Calculated properties

Formula  Symmetry  System  Method  Remark  Result
Al2Si2Sr3  Immm  Sn on the Si site (SnSi), doped with 5.56% tin  OFR2  -  electronic DOS in a window of about ±0.4 eV centered on the Fermi energy 0.322 states/eV per atom
I4LiMnNa  I-4  -  HSE  -  E_form -1.25 eV/atom
shandite-type Pd3S2Tl2  -  neutral N interstitial (N_i), calculated in a cell of 28 atoms  HSE12s  -  electronic DOS in a window of about ±0.4 eV centered on the Fermi energy 0.351 states/eV per atom
CoGe2Pt  P2_1/m  Ru on the Co site (RuCo), site fraction 1/8  HSE  -  substitutional energy -0.66 eV
Ca3GeIn3Pd2  P31m  neutral In antisite on the Ca site (InCa), calculated in a cell of 27 atoms  r²SCAN  -  average outward movement of the atoms coordinating the defect site -0.073 Å; maximum host-atom displacement 0.208 Å
CoNi3Sc4  P4/mmm  Al on the Ni site (AlNi) (site 2 of 2), site fraction 1/12  GGA-PBEsol  -  unit-cell parameter a 3.117 Å; c lattice constant 12.59 Å; average distance from the impurity site to the 8 nearest atoms 2.788 Å; relative change in mean atomic volume 1.538 %
Au2BiMg  P4/mmm  neutral Bi-site vacancy (VBi), 32-atom simulation cell, with respect to the elemental phases  r2SCAN+SOC  doubtful: it includes the strain energy of another functional's geometry  formation energy E_f 0.02 eV
HfZr2  P6/mmm  (10-10) surface plane, t_film = 12.9 Å  rMS-RPBEl  doubtful: it includes the strain energy of another functional's geometry  E_surf 2.00 J/m^2
GeSY  I4/mmm  (100) surface plane, t_film = 7.5 Å  DFT-LDA  doubtful: it includes the strain energy of another functional's geometry  E_surf 1.23 J/m^2
Al9Ca2La  R-3m  Sr on the La site (SrLa), site fraction 1/4  GGA-PBEsol  -  electronic DOS in a window of about ±0.4 eV centered on the Fermi energy 0.445 states/eV per atom
BCa3O3P  P6_3/mmc  neutral B-site vacancy (VB), 48-atom simulation cell, with respect to the elemental phases  SOGGA  doubtful: it includes the strain energy of another functional's geometry  formation energy E_f 9.48 eV
As2PdY2  P6_3mc  (10-10) surface plane, t_film = 3.7 Å  r2SCAN+D3(BJ)  -  electronic DOS in a window of about ±0.2 eV centered on the Fermi energy 0.252 states/eV per atom